Simulation summary

According to HSE06 on r2SCAN geometries, a Zn atom (neighbours O at 1.88, 1.90 and 1.92 Å; nearest metal Ga at 3.08 Å; 2.07 Å from the defect) at an O vacancy with one H 2.1 Å away (charge 0; as H on metal; the missing O was bonded to 1 Ga and 3 Zn; the metals nearest to the vacant site are Ga at 1.7 Å, Zn at 2.1 Å, Zn at 2.4 Å, Zn at 2.4 Å and Zn at 3.3 Å) in amorphous ternary oxide containing gallium and zinc in a mole ratio of 1 to 2 (remark: not checked against measurements; a learned potential made the glass; it may ionize in a larger cell; the isotropic part lacks core polarization; this form is never the stable one in HSE06) has a ⁶⁷Zn isotropic hf coupling of 10.2 MHz, a smallest-magnitude principal value of the ⁶⁷Zn hyperfine tensor of 7.0 MHz, a zinc-67 principal hyperfine parameter A of intermediate magnitude of 8.5 MHz and a largest-magnitude principal value of the ⁶⁷Zn hyperfine tensor of 15.1 MHz.